Simulation summary

GaMn2Ni3 (20-21) [P-3m1] / r2SCAN meta-GGA / workfunction: 4.60 eV
BiInO3 [Pnma] / r2SCAN meta-GGA / shear modulus G: 60 GPa / E-modulus: 159 GPa
Ge2HfN5Y [Cmme] / r2SCAN meta-GGA / formation energy from the elements: -0.77 eV per atom
CoK2O3 [Cmcm] / r2SCAN meta-GGA / shear modulus G: 28 GPa / E-modulus: 73 GPa
NiSb5V3 [C2/m] / r2SCAN+rVV10 / volume: 20.2 Å³/atom
MnRhGa [P3m1] / r2SCAN meta-GGA / shear modulus G: 48 GPa / E-modulus: 130 GPa
CoFO2Sr [P2_1], spin polarization neglected / r2SCAN+U / theoretical band gap: 2.98 eV
Mg3N4Ta2 [P-3m1] / r2SCAN meta-GGA / formation energy from the elements: -1.14 eV per atom
AlFeMnTi [F-43m] / r2SCAN meta-GGA / shear modulus G: 68 GPa / E-modulus: 170 GPa
BiCoSi2 [P2_1/c] / r2SCAN+rVV10 / net spin moment: 0.00 Bohr magnetons per atom
MnO6Sr2Zr [Fm-3m] / r2SCAN+U / μ_0M: 0.00 T
AlMo3N5 [Pmm2] / r2SCAN meta-GGA / formation energy from the elements: -0.72 eV per atom
Co3Ga2 [R-3m] / DFT (PBEsol) / volume: 11.5 Å³/atom
N4P2SSi [P2_1] / r2SCAN+rVV10 / formation energy from the elements: -0.63 eV per atom
Cu2ZrGeO6 [P1] / r2SCAN meta-GGA / ρ_calc: 6.11 g/cm³ / cohesive energy E_c: 5.28 eV per atom
Ga2Se2Te [I4_1md] / r2SCAN+rVV10 / theoretical band gap: 2.03 eV
CaO8V3 [C2/m] / HSE06 hybrid DFT / theoretical E_g^dir: 2.65 eV / ρ_calc: 3.31 g/cm³ / decomposition energy ΔE_d (compound minus competing phases): 18 meV atom⁻¹
Cr2Pt4Si [I4/mmm] / r2SCAN meta-GGA / ρ_calc: 14.46 g/cm³ / decomposition energy ΔE_d (compound minus competing phases): 118 meV atom⁻¹ / cohesive energy E_c: 5.39 eV per atom / DOS at E_F: 0.39 per eV per atom
GeLaO6P [P2_1/c] / r2SCAN meta-GGA / theoretical band gap: 3.86 eV
RbS3Ta [P6_3mc] / HSEsol / formation energy from the elements: -1.24 eV per atom
cubic Laves phase LaAl2 [Fd-3m] / r2SCAN meta-GGA / K_0: 70 GPa; vs experiment: bulk modulus = 69 GPa
GaLi2Mn2Te5 [P2_1] / r2SCAN meta-GGA / largest atomic magnetic moment: 4.33 μ_B / μ_0M: 0.34 T / magnitude of the spin polarization at the Fermi level: 100 % / energy advantage of parallel spin alignment over the best alternative arrangement: 16 meV per magnetic atom
Bi2ZnZr [P2/m] / r2SCAN+rVV10 / ρ_calc: 9.97 g/cm³ / decomposition energy ΔE_d (compound minus competing phases): 48 meV atom⁻¹ / cohesive energy E_c: 3.45 eV per atom / DOS at E_F: 0.24 per eV per atom
MgCN2 [Pnnm] / HSE06 hybrid DFT / theoretical band gap: 5.68 eV
Gd2Si2O7 [Pnma] / r2SCAN meta-GGA (remark: not an altermagnet, but too close in energy to one to be ranked) / maximum spin polarization of the current over all directions: 0.00 % / largest altermagnetic splitting between spin-up and spin-down bands: 0.00 eV / mean altermagnetic spin-splitting energy ⟨ΔE⟩: 0.000 eV
Bi2CdInSr [R-3m], start: HSE06 / G0W0@HSE06 with spin-orbit coupling / energy margin of the class assignment at the G0W0 level: 0.37 eV / E_inv (G0W0, negative for inverted bands): -0.60 eV / lasting inversion energy E_inv at the G_0W_0 level: -0.37 eV
O5Pb2Zr [P2_1/c] / r2SCAN+rVV10 / volume: 14.2 Å³/atom
ordered Mg0.5Zn0.5Se [Pna2_1] / HSE06 hybrid DFT / theoretical band gap: 3.03 eV
B3MgN3Se [P-3] / HSE06 hybrid DFT / theoretical E_g^dir: 3.70 eV
Nb2O10V5 (01-1) [P-1] / r2SCAN meta-GGA / ionization potential: 3.29 eV
AgAuSe2 (114) [P4_2/mmc] / r2SCAN meta-GGA (remark: perhaps lowered by a distortion) / surface energy per unit area: 0.33 J/m^2
TiWS4 [P1] / r2SCAN+rVV10 / ρ_calc: 5.26 g/cm³ / decomposition energy ΔE_d (compound minus competing phases): 88 meV atom⁻¹ / cohesive energy E_c: 5.40 eV per atom